{"compound": "TaAs (tantalum arsenide)", "space_group": "I4_1md, No. 109", "system": "freestanding nanowire (growth direction [100], diameter 1.24 nm), 24 atoms per unit cell, composition Ta12As12", "method": "r2SCAN", "remark": "partly reconstructed from the ideal cut; magnetic here, unlike the bulk, perhaps spuriously; its moments gain little, and may vanish with more k-points", "g(EF), electronic density of states per atom at the Fermi level [states/(eV atom)]": 0.293}
{"compound": "w-aluminum nitride", "system": "missing Al atom (v_Al), charge -2, spin 1/2, about Cs symmetry, nucleus: Al with 4 N at 1.86 to 1.90 Å, 1.88 Å from the atom with the most spin", "method": "DD-PBE0 on HSE06 geometries", "remark": "the isotropic part lacks core polarization", "isotropic hyperfine parameter a for ²⁷Al [MHz]": -25.7, "axial hyperfine coupling constant b of ²⁷Al with A∥ = a + 2b [MHz]": 1.20}
{"compound": "amorphous In-Ga-Zn-O (In:Ga:Zn = 5:1:6)", "system": "H atom (neighbours Ga at 1.65 Å (which has 3 O), In at 1.88 Å (4 O); nearest O at 2.72 and 2.77 Å) at an O vacancy holding two H (charge +1; as two H on metals; the missing O was bonded to 2 In and 1 Ga; nearest metals Ga at 1.7 Å, In at 2.1 Å, Zn at 3.1 Å, In at 3.3 Å and Zn at 3.3 Å)", "method": "LAK on r2SCAN geometries", "remark": "a learned potential made the glass; the structure isn't a minimum in HSE06; this form is never the stable one in HSE06", "s-orbital spin population in the atom's PAW sphere [electrons]": 0.000}
{"compound": "N-decorated O vacancy near the interface of amorphous HfO2 on amorphous InGa3Zn2O8", "system": "depth in a-HfO2 = 2.0 Å, relative to interface 1", "method": "HSE06", "remark": "one site in one model", "total spin moment in charge state +4 [μ_B]": 1, "closest-neighbor bond length of the N atom, to O, charge state +4 [angstrom]": 1.31, "IAO charge on the nitrogen atom (q = +4) [e]": 0.11, "peak single-atom spin from Hirshfeld population analysis, on N, in the +4 charge state [μ_B]": 0.53}